Calculated properties

Calculations on ilmenite-type CuVO3 (R-3) with r²SCAN yield a rms displacement along one axis at 0 K (Cu) of 0.046 Å, a rms displacement along one axis at 0 K (V) of 0.039 Å and a rms displacement along one axis at 0 K (O) of 0.056 Å. With r²SCAN, we obtain for Hg<sub>2</sub>ZnS<sub>3</sub> (Cmc2<sub>1</sub>) (remark: without LO-TO splitting) a highest zone-center phonon frequency of 312 cm-1.